DFT results

VTaGe4 (C2/m) / HSE12s / lowest zone-center optical phonon frequency (negative if imaginary): 133.6 cm⁻¹
Cu4TiTe4 (I-42m), +0.75% uniaxial strain along [110] / DFT (PBEsol) / lowest zone-center optical phonon frequency (negative if imaginary): 61.81 cm⁻¹